Computed values

Within rev-vdW-DF2, decomposition of adsorbed SiHOCH(CH₃)₂ to adsorbed CH₃CH(CH₃)O and adsorbed SiH on Si/Ti-terminated Ti₅Si₃(0001) (remark: the program warned about an electronic state; the barrier may be too low, as DFT didn't follow the whole path) is found to have an O-Si bond length in the transition state (breaking bond) of 2.46 angstrom, a magnitude of the TS imaginary frequency with the slab atoms held fixed of 158 cm^-1, a transition-state net Bader charge of the adsorbate of -1.02 e and a ΔE_ZPE‡ for the forward reaction of -0.04 eV.